Mn solute at the Σ19 (116)/[1-10] symmetrical tilt grain boundary of bcc Mo, solute coverage of one atom per 0.61 nm²
functional: r²SCAN
remark: not checked against measurements
surface segregation energy from a substitutional site in bulk Mo, solute at its most stable site on either fracture surface (negative if bound): -1.36 eV

a free-standing (100) film of 2 cation layers cut from non-polar orthorhombic (Pbcn) HfO2, indexed on a 4.9 × 5.7 × 5.2 Å cell, bare
functional: PBEsol on r2SCAN+rVV10 geometries
remark: not checked against measurements; the film left that phase as it relaxed, and what it became depends on the search
slab energy in excess of the bulk crystal divided by the total area of both surfaces: 1.294 J m-2
ΔE_tot w.r.t. the bulk P21/c phase: 1332.7 meV per cation
absolute value of the vacuum-level discontinuity across the film: 0.00 eV

Pca2₁ ZrO2 with 3.12% Ba on cation sites, compensated by vacancies on 1.56% of O sites, (001) film, -3% biaxial strain, Zr31BaO63 SQS cell, homogeneous polarization switching via Pbcm with O crossing the cation planes
functional: HSE06 on r2SCAN+rVV10 geometries
remark: not checked against measurements
energy barrier to polarisation reversal, ΔEb: 113.9 meV per formula unit

SiClCH3* ⟶ SiCH3* + Cl* at the Si-terminated (011) facet of PtSi (lattice constants b < a < c)
functional: r2SCAN+rVV10//rev-vdW-DF2
remark: the same calculation in rev-vdW-DF2 missed its lab check
reaction barrier measured from the adsorbed reactant: 0.23 eV

gas-phase dissociative attachment (e + IrO(OH)2 → OH + IrO(OH)⁻)
functional: CCSD(T)//ωB97X-D3(BJ)
remark: not checked against measurements
thermodynamic energy threshold E_thr at 0 K: 0.87 eV

Pt adatom on a free-standing 1T-PtSe2 monolayer with a nearest-neighbour Se divacancy across the layer, one vacancy in the top and one in the bottom face
functional: HSE06+rVV10 on r2SCAN+rVV10 geometries
remark: the same calculation in r2SCAN+rVV10 missed its lab check
E_sheet + E_free atom − E_sheet+atom at the most stable site: 5.84 eV
saddle-point energy for passing through, measured from the free-atom limit: -3.87 eV
lowest-energy-site energy with respect to an adatom on the pristine monolayer: -2.66 eV
energy of the penetration transition state referenced to the adatom on the pristine sheet: -0.69 eV

fluorinated monoclinic HfO2(-111), with 18.3 F per nm², reaction Hf* + 4 F* + 4 HCl(g) → Hf vacancy + HfCl4(g) + 4 HF(g) at a top Hf atom (originally bonded to already come out onto the surface, 6.3 Å from its site, and has 6 F), in a rebuilt form of the surface, 1.31 nm² cell
functional: rev-vdW-DF2//r2SCAN+rVV10
remark: r2SCAN+rVV10 missed its lab check on which materials etch; the surface has many rebuilt forms, and lower ones may exist; the surface is metastable, as it has a lower form
overall reaction energy per atom removed: 3.08 eV

perovskite-phase SrTiO3 with Hf occupying 1 of the Ti sites in 4 formula units, (001) film with in-plane lattice fixed to that of SrMoO3, P1 symmetry, a ≤ b in pseudocubic axes, single domain, fixed strain, 0 K
functional: r2SCAN+rVV10 with PBEsol's Born charges and ε∞
remark: this method missed its lab check; for one orientation of the dopants; the cell is polar, so this may be a frozen ferroelectric's response; omits the quantum motion that keeps real SrTiO3 non-polar
smallest eigenvalue of the static dielectric tensor: 52.6
second-largest principal static dielectric constant: 68.6
largest principal component of the total (electronic + ionic) static dielectric tensor: 91.9

AlMe2(OiPr) adsorbed on Si(100)-(2×1), with one Cl on each dimer atom, not dissociated, surface concentration 0.85E14 cm-2
functional: HSE06-D3//r2SCAN+rVV10
remark: not checked against measurements; counts from the monomer, though the vapour can be largely dimers; at best metastable, as a reacted form is lower in r2SCAN+rVV10
adsorption energy E_ads (negative = exothermic): -0.52 eV

2H-AlN, As substituting for Al (As_{Al}), charge -3, spin 1/2, about C1 symmetry, nucleus: Al with 4 N at 1.87 to 1.95 Å and 1 As at 2.52 Å, 2.52 Å from the atom with the most spin
functional: PBEsol on HSE06 geometries
remark: this charge is never the stable one; the isotropic part lacks core polarization
isotropic component of the aluminum-27 hyperfine interaction: 39.8 MHz
axial hyperfine coupling constant b of ²⁷Al with A∥ = a + 2b: 8.35 MHz

the reaction CHNH* → HCN* + H* on Al-terminated RuAl(100)
functional: RPBE//rev-vdW-DF2
remark: not checked against measurements
surface reaction energy ΔE, each adsorbate in its own cell: 0.62 eV

5-atom W cluster on bare CoSi2(111), ending in a Si-Co-Si trilayer, unreacted with the surface
functional: RPBE
remark: the same calculation in r2SCAN+rVV10 missed its lab check; rests on an intact structure that is metastable against reacting with the surface
energy of the heaped or upright form less the flat-lying form: -0.61 eV

dehydrated amorphous SiO2 with strained, exposed Si sites and 1.4 free OH/nm², O atom (bonded to H and C; donating an H bond to O) of intact adsorbed CF3COOH, areal coverage of 0.69 per square nanometer
functional: HSE06 ΔSCF on r2SCAN+rVV10 geometries
remark: not checked against measurements; one small patch, and a learned potential made the glass; the surface is metastable, as it has a lower form; at best metastable, as a reacted form is lower; less sure, as electrons probably drifted into a level that the hole pulls down
O 1s core-level shift with respect to the O atom bound to H and C in gaseous CF3COOH: -0.21 eV

Ru (0001), bare, reaction Ru(acac)2(CO)2 → Ru(acac)2(CO)* + CO* (Ru(acac)2(CO)2 = bis(acetylacetonato)dicarbonylruthenium) at a full inhibitor layer of (dimethylamino)trimethylsilane (bound by SiMe3(NMe2) → SiC5H14N* + ½ H2; 1.9 per nm²), less one molecule per cell,, slab cell with a surface area of 1.57 nm²
functional: optB88-vdW//r2SCAN+rVV10
remark: not checked against measurements; the inhibitors move aside, over an unknown barrier
reaction energy before product desorption, relative to the separated reactants: -3.06 eV

HF2⁻-mediated Si–N bond breaking in the Si(NHSiH3)2(OH)-NHSiH3 cluster model of silicon nitride in water, plus 3 explicit H2O, etchant conc. 1 M, proceeding associatively
functional: PBE0-D3(BJ)/SMD//B3LYP-D4
remark: this method missed its lab check; ωB97M-V's Si-N barriers are far below those from measured etch rates
Gibbs energy of activation at 25 °C taken as the largest increase from the reactants or any preceding minimum: 59.3 kJ mol⁻¹
log10 of the pseudo-first-order Eyring rate constant per bond in s⁻¹ at 25 °C and 1 mol/L etchant: 2.4

amorphous InZnO_x (In/Zn = 1/3), In atom (bonded to 6 O; 3.92 Å from the defect) at interstitial H (charge -1; as a hydroxyl; nearest metals Zn at 2.2 Å, Zn at 2.4 Å, Zn at 2.4 Å, Zn at 2.4 Å and Zn at 2.4 Å)
functional: LAK on r2SCAN geometries
remark: such values missed their lab check, which had only other elements; a learned potential made the glass; it may ionize in a larger cell; metals trap two of the electrons, and in HSE06 such forms are almost never as stable as charge +1
¹¹⁵In quadrupolar coupling constant C_Q: 141 MHz

gaseous HBr, name: hydrogen bromide
functional: CCSD(T)//ωB97X-D3(BJ)
remark: not checked against measurements
adiabatic ionisation energy: 11.53 eV

YIr2Si2 (space group I4/mmm)
functional: r2SCAN+SOC
remark: not checked against measurements
Fermi surface area (both spin channels included): 17.8 Å⁻²
average Fermi velocity: 6.65 ×10⁵ m/s
N(EF): 0.381 states/(eV atom)

C on Si's site near the interface of SiO2 on the polar faces of 4H-SiC, 0.8 Å into the 4H-SiC from interface 1, the Si face, (0001), of 4H-SiC against SiO2
functional: r²SCAN
remark: one site in one model; a metastable level in HSE06; includes a wider rearrangement of the stack; its depth differs with its charge; the same calculation in HSE06 missed its lab check
trap energy ET − EV for the +2/+1 transition, with EV of 4H-SiC: 0.36 eV
trap energy ET − EV for the +1/0 transition, with EV of 4H-SiC: 0.00 eV

sinoite (Si2ON2), B substituting for N (B_{N})
functional: r²SCAN
number of unpaired electrons (q = -2): 0.0
B local moment for q = +3 (PAW sphere): 0.24 μB
B local moment for q = +1 (PAW sphere): 0.24 μB
B local moment for q = -1 (PAW sphere): 0.32 μB

Mo-doped stepped Ir(211) (one dopant atom on the Ir site 0.7 Å below the surface)
functional: RPBE on rescaled rev-vdW-DF2 geometries
remark: the same calculation in rev-vdW-DF2 missed its lab check on pure metals
ΔE_sub (Mo from Mo(s), Ir to Ir(s)): -0.89 eV
segregation energy ΔE_seg referenced to a like site 4.6 Å beneath the surface (negative values favour this site): 0.18 eV

β-Ga2O3 (space group C2/m), diffusion of interstitial Be, path: the lowest for long-range travel along one line, charge +2
functional: PBEsol
remark: not checked against measurements
migration energy barrier: 0.82 eV
volume of migration, defined as +∂Em/∂p: 1.8 Å³
strain derivative of the migration barrier for biaxial strain in the (001) plane (tensile positive): -65 meV/%
dE_m/dε (uniaxial stress ∥ [100], tensile ε > 0): -1 meV/%

zincblende ZnS (space group F-43m), complex formed by a H interstitial defect and Na substituting for Zn (H_{i}–Na_{Zn}), charge 0, C3v symmetry, local vibrational mode: the 7th highest of 8, mostly of atoms other than the defect's H and Na, in a phonon gap
functional: r²SCAN
remark: its lab check passed, but had no case like this
harmonic frequency ω: 253 cm-1

bare (110)-oriented tungsten surface, ordered monolayer of the phosphonic acid C12H11O3P (R-PO(OH)2 → RPO3H* + ½ H2, R = biphenyl-4-yl)
functional: BEEF-vdW on rev-vdW-DF2 geometries
remark: not checked against measurements; a small difference, which magnifies errors
reaction energy per additional molecule as coverage goes from 3.54 to 4.04 nm⁻² (negative if favourable): -2.6 eV
reaction energy per additional molecule as coverage goes from 4.04 to 4.72 nm⁻² (negative if favourable): -2.9 eV